DFT results

At the DD-PBE0 on HSE06 geometries level, Au_Ti in tetragonal strontium titanate (charge -2, spin 1/2, about C1 symmetry, nucleus: Ti with 6 O at 1.81 to 2.03 Å, 3.92 Å from the atom with the most spin) (remark: not checked against measurements; this charge is never the stable one; some of the distortion may be the host's own) shows a nuclear quadrupole coupling constant CQ of ⁴⁷Ti of -19.7 MHz.

According to HSE06, Mg on Ti's site next to N on O's site in anatase TiO2 [I41/amd] (charge 0, spin 1/2, about Cs symmetry, nucleus: Ti with 5 O at 1.77 to 2.06 Å and 1 N at 2.02 Å, 2.02 Å from the atom with the most spin) (remark: the sign means little, as η is near 1) has a nuclear quadrupole coupling constant CQ of ⁴⁷Ti of 38.1 MHz and a quadrupole asymmetry parameter of 0.91.